DFT results

| compound | case | functional | remark | position of the slab's lowest empty electronic level after the step and loss of any gaseous product (vacuum level set to zero) [eV] |
|---|---|---|---|---|
| (111) surface of germanium with every outermost atom terminated by a single chlorine atom | etch step (*Ge)3GeCl + MeOH(g) → (*Ge)3Ge(OCH3) + HCl(g) (MeOH replacing Cl), 1.25 nm² cell | HSE06-D3(BJ)//r2SCAN+rVV10 | its k-points omit Γ, so the gap may be too wide | -4.58 |
| (111) surface of silicon with every outermost atom terminated by a single hydrogen atom | etch step (*Si)3Si• + CF4(g) → (*Si)3SiF + CF3(g) (the dangling bond taking F from CF4), 1.15 nm² cell | r2SCAN+rVV10 | its k-points omit Γ, so the gap may be too wide | -3.83 |
| Si₀.₅Ge₀.₅(100) with Si–OH and Ge–H on every dimer, alternating between the two sides of the row | etch step (*Ge)(*GeH)(*Si)Si(OH) + H2O(g) + H2O(g) → (*Ge)(*Si)Si(OH)2 + *GeH2 + H2O(g) (H2O breaking the Si-Ge dimer bond, with a second H2O as the proton's relay), at the Si that starts bonded to O at 1.66, Si at 2.36, Ge at 2.40 and Ge at 2.46 Å, whose 2.46 Å bond breaks, 1.22 nm² cell | HSE06-D3(BJ)//r2SCAN+rVV10 | its k-points omit Γ, so the gap may be too wide; one random arrangement of the alloy | -3.09 |